First-principles data

When Ba3Ge16Ir4 in I4/mmm, no. 139 (r2SCAN lattice parameters and atomic positions) is calculated with r2SCAN with spin–orbit coupling + Boltzmann transport with a constant mean free path (remark: not checked against measurements), the transverse ordinary magnetoresistance Δρ/ρ0 (three-axis mean, B × mean free path = 100 T·nm) is 5.3 %, the transverse ordinary magnetoresistance Δρ/ρ0 (three-axis mean, B × mean free path = 1000 T·nm) is 140 %, the orbital LMR at B × MFP = 100 T nm (mean of three axes) is 1.8 % and the orbital LMR at B × MFP = 1000 T nm (mean of three axes) is 23 %. When GaPdSc in Pnma, no. 62 (relaxed using the r2SCAN functional, b the shortest axis and c the longest) is calculated with LAK + Boltzmann transport with a constant mean free path (remark: not checked against measurements), the transverse ordinary magnetoresistance Δρ/ρ0 (three-axis mean, B × mean free path = 100 T·nm) is 2.3 %, the transverse ordinary magnetoresistance Δρ/ρ0 (three-axis mean, B × mean free path = 1000 T·nm) is 50 %, the orbital LMR at B × MFP = 100 T nm (mean of three axes) is 0.97 % and the orbital LMR at B × MFP = 1000 T nm (mean of three axes) is 17 %. When Au5Rb in P6/mmm, no. 191 (r2SCAN lattice parameters and atomic positions) is calculated with LAK + Boltzmann transport with a constant mean free path (remark: not checked against measurements), the transverse ordinary magnetoresistance Δρ/ρ0 (three-axis mean, B × mean free path = 100 T·nm) is 2.8 %, the transverse ordinary magnetoresistance Δρ/ρ0 (three-axis mean, B × mean free path = 1000 T·nm) is 58 %, the orbital LMR at B × MFP = 100 T nm (mean of three axes) is 1.3 % and the orbital LMR at B × MFP = 1000 T nm (mean of three axes) is 23 %. When AlMgY in P-62m, no. 189 (r2SCAN lattice parameters and atomic positions) is calculated with HSE06 + Boltzmann transport with a constant mean free path (remark: not checked against measurements), the transverse ordinary magnetoresistance Δρ/ρ0 (three-axis mean, B × mean free path = 100 T·nm) is 1.7 %, the transverse ordinary magnetoresistance Δρ/ρ0 (three-axis mean, B × mean free path = 1000 T·nm) is 89 %, the orbital LMR at B × MFP = 100 T nm (mean of three axes) is 0.45 % and the orbital LMR at B × MFP = 1000 T nm (mean of three axes) is 11 %. We ran r2SCAN + Boltzmann transport with a constant mean free path on CuInPt2 in P4/mmm, no. 123 (r2SCAN lattice parameters and atomic positions) (remark: not checked against measurements) and found that its transverse ordinary magnetoresistance Δρ/ρ0 (three-axis mean, B × mean free path = 100 T·nm) is 2.2 %, its transverse ordinary magnetoresistance Δρ/ρ0 (three-axis mean, B × mean free path = 1000 T·nm) is 57 %, its orbital LMR at B × MFP = 100 T nm (mean of three axes) is 0.96 % and its orbital LMR at B × MFP = 1000 T nm (mean of three axes) is 21 %. We ran HSE06 + Boltzmann transport with a constant mean free path on AgMo6Te6 in C2/m (r2SCAN structure, axes b < c < a) (remark: not checked against measurements; without dispersion, so weakly bound layers or chains may lie too far apart) and found that its transverse ordinary magnetoresistance Δρ/ρ0 (three-axis mean, B × mean free path = 100 T·nm) is 0.54 %, its transverse ordinary magnetoresistance Δρ/ρ0 (three-axis mean, B × mean free path = 1000 T·nm) is 25 %, its orbital LMR at B × MFP = 100 T nm (mean of three axes) is 0.30 % and its orbital LMR at B × MFP = 1000 T nm (mean of three axes) is 12 %. When YNi4Si in Cmmm (r2SCAN structure, axes c < a < b) is calculated with LAK + Boltzmann transport with a constant mean free path (remark: not checked against measurements), the transverse ordinary magnetoresistance Δρ/ρ0 (three-axis mean, B × mean free path = 100 T·nm) is 1.6 %, the transverse ordinary magnetoresistance Δρ/ρ0 (three-axis mean, B × mean free path = 1000 T·nm) is 45 %, the orbital LMR at B × MFP = 100 T nm (mean of three axes) is 0.89 % and the orbital LMR at B × MFP = 1000 T nm (mean of three axes) is 23 %. When B12Y in Fm-3m, no. 225 (r2SCAN lattice parameters and atomic positions) is calculated with r2SCAN + Boltzmann transport with a constant mean free path (remark: not checked against measurements), the transverse ordinary magnetoresistance Δρ/ρ0 (three-axis mean, B × mean free path = 100 T·nm) is 0.32 %, the transverse ordinary magnetoresistance Δρ/ρ0 (three-axis mean, B × mean free path = 1000 T·nm) is 14 %, the orbital LMR at B × MFP = 100 T nm (mean of three axes) is 0.16 % and the orbital LMR at B × MFP = 1000 T nm (mean of three axes) is 5.4 %.